Compound	Symmetry	System	Method	Remark	Result
alpha-cristobalite SiO2 (101) surface carrying 4.9 × 10¹⁴ single silanols/cm²	-	band of the bend of OH bonded to Si (the highest in wavenumber of 3 such; one mode per cell) at the reacting site before the step Hf-O-H* + TiCl4 → Hf-O-TiCl3* + HCl (earlier: HfCl4 binds at O-H and loses Cl as HCl, then H2O replaces the grafted group's Cl with OH, releasing HCl (three times)), 1.6 nm² supercell	PBEsol	not checked against measurements; rough, from few k-points	infrared intensity per cell, sum of the two in-plane polarizations 45 km/mol
hydroxylated monoclinic ZrO2 (-111) facet with 4.5 μ-OH groups per nm²	-	C atom (bonded to 2 H and 2 C) of intact adsorbed EtCOOH, surface coverage 0.75 nm⁻²	r2SCAN ΔSCF on r2SCAN+rVV10 geometries	not checked against measurements; at best metastable, as a reacted form is lower; a bond of the surface opens	core-level C 1s binding-energy shift (relative to C bonded to 2 H and 2 C in gaseous EtCOOH) -1.21 eV; initial-state part of the C 1s shift (relative to C bonded to 2 H and 2 C in gaseous EtCOOH) -0.07 eV; final-state (screening) part of the C 1s shift (relative to C bonded to 2 H and 2 C in gaseous EtCOOH) -1.14 eV
F⁻/NH4⁺ attack on the Si–O bond of Si(NH2)3–OSiH3 (SiON cluster model) in water	-	with 3 extra water molecules treated explicitly, 1 mol L⁻¹ preassembled etchant, via an associative pathway	LC-ωPBE-D3(BJ)/SMD//B3LYP-D4	this method missed its lab check; the change with temperature is unreliable; probably overstates the barrier, as another protonated group would leave first	log₁₀(k_TST/s⁻¹) per bond (80 °C, [preassociated etchant] = 1 M) 3.0
α-gallium mononitride	-	complex of N-site As and Li at an interstitial site, minimum-energy configuration at every charge state	r²SCAN	not checked against measurements	lowest of the three principal elastic dipole components, charge +1, Fermi level pinned to the VBM (positive = lattice dilation) 25.8 eV; middle principal elastic dipole moment at charge +1, Fermi level at VBM (sign convention: positive expands the crystal) 27.6 eV; maximum eigenvalue of the elastic dipole tensor Pij for q = +1 and EF = E_VBM (positive = expansive) 28.4 eV
adsorbed SiI3OCH(CH3)2 on Si/Ti-terminated Ti5Si3(0001)	-	-	rev-vdW-DF2	the program warned about an electronic state; an adsorbate has partly split	carbon–oxygen bond length in the adsorbate 1.50 Å; oxygen–silicon bond length in the adsorbate 1.76 Å; longest Si-I bond length in the adsorbate 3.12 Å
a 4-atom Re cluster on bare AlN(10-10)	-	lowest flat-lying form	r2SCAN+rVV10	-	shortest Re-Re distance in the cluster 2.35 Å; distance to the nearest surface N atom 1.92 Å; net Bader charge of the cluster -0.62 e; ms of the cluster (Hirshfeld, net) 1.4 μ_B; adhesion energy of the cluster to the support, without cluster relaxation energy (positive = attractive) 9.21 eV
interface-adjacent O vacancy for o-HfO2(100) on a-SiO2	-	distance into orthorhombic HfO2 from interface 2: 5.7 Å, site with 3 Hf bonds	HSE06	one site in one model	net spin moment of the cell at charge +1 1 μ_B; shortest Hf–Hf internuclear distance across the vacancy with defect charge q = +1 3.62 Å; peak single-atom spin from Hirshfeld population analysis, on Hf, in the +1 charge state 0.28 μ_B
interfacial Ni in the Cu(111)/two-layer graphene coincidence supercell	-	one solute atom per 0.66 nm², matched at 12:13 surface cells, rotated by 16.1°, graphene strained by -1.5% and -1.5%	rev-vdW-DF2	the same calculation in r2SCAN missed its lab check; an idealized interface, with no sites tried inside the graphene	change in Griffith work of interfacial separation per solute atom (Rice-Wang, negative if embrittling), solute on the copper fracture surface 0.01 eV
an O vacancy near the interface of HfO2/SiO2 on Si(001) (model 2)	-	1.6 Å into the amorphous SiO2 from interface 3, the second interface of SiO2 with HfO2, at a site bonded to 1 Hf + 2 Si, Fermi level at the VBM of Si, against O2 molecules	HISS	one site in one model; not checked against measurements	defect formation energy in charge state +1 7.65 eV; defect formation energy in charge state 0 6.07 eV
V_O–H complex near the Si(001)/HfO2 interface	-	6.5 Å deep in a-HfO2 from interface 1 (top (001) surface of Si)	HSE06	one site in one model; the passivant doesn't stay bonded at the defect; its depth differs with its charge	net spin moment of the cell at charge +3 0.00 μ_B; nearest-neighbor distance of the H atom, to O, charge state +3 0.979 Å; IAO atomic charge of H for the defect in charge state +3 0.37 e
Ge vacancy near the interface of HfO2/SiO2 on Si0.75Ge0.25(001) pseudomorphically strained to Si	-	interface 4 (SiO2 at the lower (001) face of Si0.75Ge0.25), 4.5 Å into Si0.75Ge0.25, bonded to 1 Ge + 3 Si	HSE06	one site in one model; a nearby site is lower; a lower state of another sort isn't counted; not converged with the cell's size; this method missed its lab check	effective correlation energy U (negative for negative-U behavior), charge state +1 0.44 eV; effective correlation energy U (negative for negative-U behavior), charge state 0 0.30 eV; effective correlation energy U (negative for negative-U behavior), charge state -1 0.17 eV
hydroxylated m-HfO2(-111) with 2.3 terminal OH and 2.3 μ-OH per nm²	-	etch step *Hf + *OH + HF(g) + HF(g) → *Hf-F + HF(g) + H2O(g) (HF turning OH into H2O, with a second HF as the proton's relay), surface unit cell of 1.31 nm²	HSE06-D3(BJ)//r2SCAN+rVV10	not checked against measurements	energy of the separated products relative to the separated reactants -0.17 eV; overall reaction energy at the most favorable site found, separated reactants to separated products -0.52 eV; ΔE_rxn (separated reactants → adsorbed products, before desorption) -2.45 eV
interstitial H in non-crystalline In-Hf oxide of metal ratio In:Hf = 5:1	-	155-atom supercell, sample 2	r2SCAN + transition-state theory	a learned potential made the glass; the activation energy is too high, to judge by measurements on In-Ga-Zn oxides	base-10 logarithm of the defect diffusivity in cm²/s at 100 °C in the +1 charge state -16.3; base-10 logarithm of the defect diffusivity in cm²/s at 200 °C in the +1 charge state -13.2; base-10 logarithm of the defect diffusivity in cm²/s at 300 °C in the +1 charge state -11.2; base-10 logarithm of the defect diffusivity in cm²/s at 400 °C in the +1 charge state -9.8
tetragonal strontium titanium trioxide	-	Ti-site Tc, charge 0, spin 3/2, about C1 symmetry, nucleus: O with 1 Ti at 1.92 Å, 1 Tc at 1.99 Å and 3 Sr at 2.71 to 2.78 Å, 1.99 Å from the atom with the most spin, mean of 2 alike	DD-PBE0 on HSE06 geometries	some of the distortion may be the host's own	isotropic hyperfine interaction with the oxygen-17 nucleus 0.63 MHz; ¹⁷O anisotropic HFCC A_aniso (A∥ = A_iso + 2A_aniso) 2.05 MHz; ¹⁷O nuclear quadrupole coupling e²Qq/h -2.56 MHz; atomic spin population (Voronoi partitioning) 0.087 electrons
a-InGaZnO (In:Ga:Zn = 2:3:1)	-	O atom (bonded to 1 In and 2 Ga; 3.92 Å from the defect) at an O vacancy holding one H (charge -1; as H on metal; the missing O was bonded to 3 In; nearest metals In at 1.8 Å, In at 2.3 Å, In at 2.5 Å, Zn at 2.9 Å and Ga at 3.0 Å)	LAK on r2SCAN geometries	such values missed their lab check; a learned potential made the glass; metals trap two of the electrons, and in HSE06 such forms are almost never as stable as charge +1; the sign means little, as η is near 1	¹⁷O quadrupolar coupling constant C_Q 4.50 MHz
gas-phase dissociative electron capture by [ScCl3(thf)] producing Cl⁻ and neutral [ScCl2(thf)]	-	thf: tetrahydrofuran	B2GP-PLYP-D3(BJ)//ωB97X-D3(BJ)	not checked against measurements	thermochemical reaction threshold ΔE(0 K) 1.86 eV
gaseous W(NtBu)	-	name: (tert-butylimido)tungsten	binary-encounter-Bethe (BEB) theory on G0W0 levels//ωB97X-D3(BJ)	not checked against measurements	electron-impact ionization rate constant (Maxwellian EEDF, Te = 2 eV) 2.2e-15 m³/s; electron-impact ionization rate constant (Maxwellian EEDF, Te = 3 eV) 1.1e-14 m³/s; electron-impact ionization rate constant (Maxwellian EEDF, Te = 5 eV) 4.6e-14 m³/s; electron-impact ionization rate constant (Maxwellian EEDF, Te = 10 eV) 1.8e-13 m³/s
molybdenum	Im-3m	periodically ordered alloy containing 1 Bi_Mo per 16 Mo lattice sites, Mo15Bi cell in Pm-3m, no net charge, uniaxial-stress tension in [100], other stress components zero	PBEsol	-	true axial stress σt under 15% tensile strain 20.5 GPa; true axial stress σt under 17.5% tensile strain 17.8 GPa
a-InGaZnO (In:Ga:Zn = 3:2:1)	-	O atom (bonded to 2 In, 1 Ga and 1 Zn; 2.58 Å from the defect) at an O vacancy holding one H (charge +1; as H on metal; the missing O was bonded to 1 In, 2 Ga and 1 Zn; nearest metals Ga at 1.9 Å, In at 2.4 Å, Zn at 2.5 Å, Ga at 2.6 Å and Ga at 3.5 Å)	r²SCAN	not checked against measurements; a learned potential made the glass; without the cell's charged background, about 0.2 eV higher per unit of positive charge; with the core hole its sign may differ	O 1s binding energy shift without final-state effects, relative to the O average in the defect-free film 0.56 eV; initial-state O 1s core-level binding energy shift relative to the same atom in the defect-free structure 0.40 eV
loss of one Br atom from adsorbed Hf(NH)Br3 to the Hf/N-terminated HfN(100) surface, leaving Hf(NH)Br2* and Br*	-	-	RPBE//rev-vdW-DF2	this method puts whole depositions too far uphill	ΔrE for separately adsorbed species 0.40 eV
alpha-aluminum(III) oxide	R-3c	complex of O-site C and Al-site Ga, charge 0, spin 1, about C1 symmetry, nucleus: Al with 5 O at 1.83 to 2.06 Å and 1 C at 2.08 Å, 2.08 Å from the atom with the most spin	PBEsol on HSE06 geometries	the isotropic part lacks core polarization	²⁷Al Fermi contact coupling A_iso 35.7 MHz; axial part b of the aluminum-27 hyperfine interaction (A∥ = A_iso + 2b) 5.68 MHz
rutile tin(IV) oxide	P4_2/mnm	Sn-site Hg, charge +1, spin 1/2, about C2h symmetry, nucleus: O with 1 Hg at 2.04 Å and 2 Sn at 2.11 Å, 3.01 Å from the atom with the most spin, mean of 2 alike	r2SCAN on HSE06 geometries	-	¹⁷O nuclear quadrupole coupling e²Qq/h -10.5 MHz; atomic spin population (Voronoi partitioning) 0.030 electrons
Ga replacing Si near the interface of an amorphous SiO2 layer on amorphous InGaZnO4	-	d = 1.0 Å from interface 2 into a-SiO2, local coordination 4 × O	HISS	one site in one model; a metastable level in HSE06; the same calculation in HSE06 missed its lab check	(0/-1) charge transition level above the VBM of amorphous InGaZnO4 1.14 eV
Fe2 cluster adsorbed on monolayer MoTe2	-	lowest-energy geometry found, no chemical reaction with the support	rev-vdW-DF2	the same calculation in r2SCAN+rVV10 missed its lab check; an atom lies within the surface; rests on an intact structure that is metastable against reacting with the surface	excess energy per atom relative to the bulk metal 2.33 eV; binding energy per atom relative to free atoms (positive = bound) 2.70 eV